fully passivated Si(100)-2×1 with one OH on each dimer atom along one side of the row and one H on each along the other, band of the rock of CH2 bonded to C and N (mixed with the rock of CH3 bonded to C; the lower in wavenumber of 2 such; 3 modes per cell) at the reacting site after the step O-H* + Hf(NEtMe)4 → O-Hf(NEtMe)3* + HNEtMe, 1.2 nm² cell
functional: DFT-PBEsol
remark: not checked against measurements; the product may have lower forms
IR intensity per cell with the field normal to the surface: 2.0 km/mol

a-HfO₂ slab with 6.7 surface OH per nm², HfCl4 adsorbed on a full inhibitor layer of 2,2,6,6-tetramethyl-3,5-heptanedione (enol) (bound by Hthd + OH* → C11H19O2* + H2O; 1.7 per nm²), 1.19 nm² cell
functional: transition-state theory on r2SCAN+rVV10
remark: not checked against measurements; one patch of a glass that a learned potential made; with estimated vibrations
log10 of the molecular desorption rate constant in s⁻¹ at 150 °C: 12.6

β-Si₃N₄(0001) with surface densities of 6.0 nm⁻² for NH₂ and 6.0 nm⁻² for NH, band of the antisymmetric N-H stretch of weakly hydrogen-bonded NH2 bonded to Si (2 modes per cell) at the reacting site before the step N-H* + SiMe3Cl → N-SiMe3* + HCl, 1.5 nm² cell
functional: DFT-PBEsol
remark: not checked against measurements; rough, from few k-points
infrared intensity per cell, sum of the two in-plane polarizations: 72 km/mol

amorphous SiBCN with 8% H (modelled as Si28B24N54C8H10), one CO2 molecule, at one cell's bottleneck, in a ring of 5 Si, 4 B, 1 C and 8 N atoms, centred 1.32 Å from the nearest atom of the undisturbed glass, closest contact O to H 2.04 Å
functional: r2SCAN+rVV10
remark: the glass is a bond-switching model; for the intact gas, which may also react with the glass
jump length across the barrier: 5.0 Å
maximum displacement of any glass atom between the initial and final states of the hop: 0.5 Å
saddle-point energy of that single hop relative to its higher-energy endpoint (lower-precision settings): 1.09 eV
single-hop migration barrier from the deeper site (coarser settings): 1.15 eV

amorphous In-Ga-Zn-O (In:Ga:Zn = 1:1:2), Zn atom (bonded to 4 O; 3.19 Å from the defect) at an O vacancy holding two H (charge +2; as one H on metal and a hydroxyl; the missing O was bonded to 1 In, 1 Ga and 2 Zn; nearest metals In at 2.0 Å, Zn at 2.2 Å, Zn at 2.4 Å, Ga at 2.6 Å and Zn at 3.5 Å)
functional: LAK on r2SCAN geometries
remark: such values missed their lab check; a learned potential made the glass; includes a lasting rearrangement of the glass
QCC C_Q for Zn-67: -15.2 MHz

the gas-phase reaction SeCl(SH) → SeCl + SH
functional: a collision-limit estimate on ωB97M(2)//PBE0-D3(BJ)
remark: not checked against measurements
common logarithm of an upper bound on the high-pressure-limit rate constant in s⁻¹ at 200 °C: -9.6
common logarithm of an upper bound on the high-pressure-limit rate constant in s⁻¹ at 300 °C: -5.0
common logarithm of an upper bound on the high-pressure-limit rate constant in s⁻¹ at 400 °C: -1.8

aqueous conversion of [Ni(NO3)3(H2O)3]⁻ (octahedral, triplet, ligand bound by 3 O) to [Ni(NO3)3(H2O)2]⁻ (octahedral, triplet, ligand bound by 4 O), balanced by liquid water; ligand, in any protonation state: nitrate
functional: r2SCAN-D4/SMD//B3LYP-D4 with no outer waters
remark: not checked against measurements
standard free energy change ΔG° at 25 °C: 3.9 kJ mol⁻¹

monoclinic (P21/c) ZrO2 with Lu on 6.25% of the cation sites and compensating vacancies on 1.56% of the O sites, stress-free, one quasi-random Zr30Lu2O63 cell
functional: DFT (LDA)
remark: not checked against measurements
short lattice constant of the pseudocubic cell: 5.102 Å
pseudocubic lattice parameter bpc, with apc ≤ bpc ≤ cpc: 5.185 Å
longest pseudocubic axis: 5.253 Å

gaseous C3H3N2 (SMILES C1=CN=C[N]1)
functional: ωB97M-V//ωB97X-D3(BJ)
remark: not checked against measurements
adiabatic IP: 9.53 eV

amorphous In-Ga-Zn-O (In:Ga:Zn = 3:1:1), Ga atom (bonded to 4 O at 1.84 to 1.89 Å), defect-free, quenched sample 3
functional: r2SCAN with semicore states
remark: such values missed their lab check; a learned potential made the glass
⁷¹Ga NMR quadrupolar coupling parameter C_Q: 15.4 MHz

NEt3 adsorbed on 4H-SiC(0001), with one OH on each top Si atom, coverage 1.02 per nm², intact
functional: r2SCAN+rVV10
remark: an idealized termination
shortest H-bond distance r(H···N), surface O-H donor: 1.86 Å
maximum adsorption-induced C–H bond length change: -0.015 Å
maximum adsorption-induced C–N bond length change: 0.011 Å

low-density non-crystalline InGaZnO₄ (mass density 4.75 g/cm³), O atom (bonded to 2 In and 2 Zn; 2.80 Å from the defect) at an O vacancy holding two H (charge 0; as two H on metals; the missing O was bonded to 2 In, 1 Ga and 1 Zn; nearest metals In at 2.0 Å, Ga at 2.3 Å, In at 2.5 Å, Zn at 2.5 Å and Zn at 3.4 Å)
functional: DFT-r2SCAN
remark: not checked against measurements; a learned potential made the glass; with the core hole its sign may differ
initial-state ΔBE(O 1s) vs. the O mean in the defect-free film: 0.33 eV
ΔEB(O 1s, initial state) with respect to the same site in the defect-free cell: 0.20 eV

dissociation step *cyclo[CH(SiCl)CHCHCHCH] → *C5H5 + *SiCl on MoSi₂(101̄1) (hexagonal, Si-terminated)
functional: r2SCAN+rVV10//rev-vdW-DF2
remark: the same calculation in rev-vdW-DF2 missed its lab check
activation energy (Ea) relative to the adsorbed reactant state: 0.97 eV

CH₃N(C)CH₂C(CH₂)O on Ni(111)
functional: RPBE//rev-vdW-DF2
remark: the same calculation in rev-vdW-DF2 missed its lab check
formation energy (gas-phase reference states: CH₄, NH₃, H₂O, H₂): 7.59 eV

CH₃OH* → CH₂OH* + H* on Cp-precovered Mo(110) (2.3 Cp/nm²), 1.75 nm² cell
functional: RPBE//rev-vdW-DF2
remark: the reactant is unbound in this method, so this means little
activation energy (Ea) relative to the adsorbed reactant state: 0.94 eV

clean Cu(111) surface, reaction [C4H10O3P]* + Ru(tmm)(CO)3 → [C4H10O3P]Ru(tmm)(CO)2* + CO (Ru(tmm)(CO)3 = tricarbonyl(trimethylenemethane)ruthenium) at a full inhibitor layer of butylphosphonic acid (bound by BuPO3H2 → PC4H10O3* + ½ H2; 5.4 per nm²), less one molecule per cell,, 1.48 nm² cell, gas at 10 Pa
functional: transition-state theory on optB88-vdW//r2SCAN+rVV10
remark: not checked against measurements; from a constrained structure, not a true saddle; the products lie above the transition state; the reference layer relaxed to a lower form; the top may be a constrained point on the way into the layer; with estimated vibrations
common logarithm of the net per-site reaction rate in s⁻¹ at 150 °C, competition from other reactions ignored: -37.0
common logarithm of the net per-site reaction rate in s⁻¹ at 250 °C, competition from other reactions ignored: -29.9
common logarithm of the net per-site reaction rate in s⁻¹ at 350 °C, competition from other reactions ignored: -25.0